First-principles data

Task: estimate the r2SCAN+U result for CrNbO6Y in Pc, #7.
Answer: theoretical density 5.30 g cm⁻³, energy relative to the most stable decomposition products 44 meV/atom and DOS at the Fermi level 0.07 per eV per atom

Q: What does r2SCAN+rVV10 give for YCuNiS4 in Fmmm?
A: The theoretical density is 4.35 g cm⁻³, the energy relative to the most stable decomposition products is 257 meV/atom, the atomization energy per atom is 4.55 eV per atom and the DOS at the Fermi level is 0.50 per eV per atom.

Task: estimate the r2SCAN+rVV10 result for CoLa2Sb3 in P-1, #2.
Answer: theoretical density 6.87 g cm⁻³, energy relative to the most stable decomposition products 70 meV/atom, atomization energy per atom 4.62 eV per atom and DOS at the Fermi level 0.37 per eV per atom

Task: estimate the r2SCAN+rVV10 result for Bi4In3LiZn in P3m1, #156.
Answer: theoretical density 7.13 g cm⁻³, energy relative to the most stable decomposition products 95 meV/atom, atomization energy per atom 2.41 eV per atom and DOS at the Fermi level 0.12 per eV per atom

Q: What does r2SCAN+rVV10 give for RhTe2V in P2_1/m, #11?
A: The theoretical density is 8.12 g cm⁻³, the energy relative to the most stable decomposition products is 150 meV/atom, the atomization energy per atom is 4.33 eV per atom and the DOS at the Fermi level is 0.66 per eV per atom.

Q: What does r²SCAN give for divanadium pentoxide in Cmm2, #35?
A: The theoretical density is 3.45 g cm⁻³, the energy relative to the most stable decomposition products is 38 meV/atom and the atomization energy per atom is 5.78 eV per atom.
As measured, V2O5 (Pmmn) has a density of 3.35 g/cm³ (298 K). As measured, V2O5 (orthorhombic, Pmmn) has a cohesive energy of 3802 kJ/mol (atomization energy at 0 K).

Task: estimate the r²SCAN result for BaCaAuAs2 in Cmc21 (no spin).
Answer: theoretical density 6.45 g cm⁻³, atomization energy per atom 3.61 eV per atom and DOS at the Fermi level 0.615 per eV per atom

Task: estimate the r2SCAN+rVV10 result for Bi2GeSe4 in R-3m.
Answer: theoretical density 7.08 g cm⁻³ and atomization energy per atom 3.21 eV per atom

Task: estimate the r²SCAN result for Ruddlesden-Popper Al2La2O7Sr in I4/mmm, #139.
Answer: theoretical density 6.09 g cm⁻³, energy relative to the most stable decomposition products 8 meV/atom and atomization energy per atom 6.57 eV per atom

Task: estimate the r²SCAN result for Ca3MnN3 in Cmcm.
Answer: theoretical density 3.39 g cm⁻³, energy relative to the most stable decomposition products -48 meV/atom and atomization energy per atom 4.45 eV per atom

Task: estimate the r2SCAN+rVV10 result for chromium monoarsenide in P4/nmm, #129.
Answer: theoretical density 6.39 g cm⁻³, atomization energy per atom 3.70 eV per atom and DOS at the Fermi level 0.319 per eV per atom
Measurements on CrAs (B31 (MnP type), Pnma) find a density of 6.81 g/cm³.

Q: What does r²SCAN give for Na3Os5Pb2 in P-3m1, #164?
A: The theoretical density is 11.03 g cm⁻³, the energy relative to the most stable decomposition products is 89 meV/atom, the atomization energy per atom is 4.99 eV per atom and the DOS at the Fermi level is 0.52 per eV per atom.